Within r2SCAN, the (100) surface of PtIn5 intermetallic (I4/mcm) (slab thickness = 10.5 Å) is found to have a density of electronic states g(E) within roughly 0.2 eV on either side of the Fermi level of 0.482 states/eV per atom.
Within r2SCAN+rVV10, Sc2RuNi intermetallic (Fm-3m) is found to have a density of electronic states g(E) within roughly 0.2 eV on either side of the Fermi level of 0.400 states/eV per atom and a Fermi-surface average of vF of 4.582 10⁵ m/s.
Within r2SCAN, the (10-10) surface of titanium germanide Ti2Ge (P-62m) (slab thickness = 6.0 Å) is found to have a density of electronic states g(E) within roughly 0.2 eV on either side of the Fermi level of 1.548 states/eV per atom.
Sc2Zr2N3 (C2/m) was studied in PBEsol, where its density of electronic states g(E) within roughly 0.2 eV on either side of the Fermi level equals 0.387 states/eV per atom, its G_Hill equals 116.0 GPa, its polycrystalline Young's modulus (Hill) equals 286.0 GPa, its Poisson's ratio (Hill) equals 0.233, its isotropic aggregate VP equals 7.689 km s⁻¹ and its aggregate shear-wave velocity VS equals 4.534 km s⁻¹.
Within r2SCAN, Rh7Ni2 intermetallic (P-31m) is found to have a density of electronic states g(E) within roughly 0.2 eV on either side of the Fermi level of 1.300 states/eV per atom, a spin polarisation in the vicinity of the Fermi level of 3.65 % and a maximum spin magnetic moment on a single atom of 0.949 μB.
Within r2SCAN, the (10-10) surface of palladium tungsten phosphide PdWP2 (P6_3/mmc) (slab thickness = 11.8 Å) is found to have a density of electronic states g(E) within roughly 0.2 eV on either side of the Fermi level of 0.386 states/eV per atom.
The (010) surface of V3Mo2Ru intermetallic (Cmmm) (slab thickness = 6.4 Å) was studied in PBEsol, where its density of electronic states g(E) within roughly 0.2 eV on either side of the Fermi level equals 1.071 states/eV per atom.
Fe4Co3Pd intermetallic (I4/mmm) was studied in PBEsol, where its density of electronic states g(E) within roughly 0.2 eV on either side of the Fermi level equals 0.762 states/eV per atom, its spin polarisation in the vicinity of the Fermi level equals -62.27 %, its G_Hill equals 75.75 GPa, its polycrystalline Young's modulus (Hill) equals 202.9 GPa, its elastic constant C11 equals 298.5 GPa and its elastic constant C12 equals 123.1 GPa.